DFT results

We ran HSE06 on Al on Ga's site next to Mg on Ga's site in β-Ga2O3 [C2/m] (charge +1, spin 1, on the Ga site with 6 O at a mean 2.00 Å and the Ga site with 6 O at a mean 2.00 Å, about C1 symmetry, nucleus: Ga with 4 O at 1.80 to 1.93 Å, 3.63 Å from the atom with the most spin) (remark: the isotropic part lacks core polarization) and found that its principal value of A(⁶⁹Ga) closest to zero is -35.6 MHz, its middle principal value of A(⁶⁹Ga) by magnitude is -37.7 MHz and its ⁶⁹Ga A-tensor eigenvalue of largest magnitude is -39.6 MHz.

We ran HSE06 on a Mn–As defect pair (Mn_Ga–As_N) in wurtzite gallium mononitride (charge +2, spin 1, about C3v symmetry, nucleus: Ga with 4 N at 1.94 to 1.98 Å, 4.75 Å from the atom with the most spin) (remark: the isotropic part lacks core polarization) and found that its principal value of A(⁶⁹Ga) closest to zero is 2.09 MHz, its middle principal value of A(⁶⁹Ga) by magnitude is 2.09 MHz and its ⁶⁹Ga A-tensor eigenvalue of largest magnitude is 3.68 MHz.

When Hg on Ga's site in zinc-blende GaP [F-43m] (charge 0, spin 1/2, about Cs symmetry, nucleus: Ga with 4 P at 2.33 to 2.37 Å, 2.33 Å from the atom with the most spin) is calculated with HSE06 (remark: probably depends on the cell's size; sensitive to the k-mesh; the isotropic part lacks core polarization), the principal value of A(⁶⁹Ga) closest to zero is -32.9 MHz, the middle principal value of A(⁶⁹Ga) by magnitude is -35.0 MHz and the ⁶⁹Ga A-tensor eigenvalue of largest magnitude is -37.1 MHz.